HSE06 on r2SCAN geometries predicts that an O atom (bonded to 1 In, 1 Ga and 2 Zn; to 2 In and 2 Zn without the defect; 3.71 Å from the defect) at an O vacancy holding one H (charge -1; as H on metal; the missing O was bonded to 2 In, 1 Ga and 1 Zn; nearest metals In at 2.1 Å, Ga at 2.1 Å, Zn at 2.2 Å, In at 2.3 Å and Zn at 3.3 Å) in am-InGaZnO4 (remark: such values missed their lab check; a learned potential made the glass; it may ionize in a larger cell; metals trap two of the electrons, and in HSE06 such forms are almost never as stable as charge +1) has a ¹⁷O quadrupolar coupling constant C_Q of -2.05 MHz.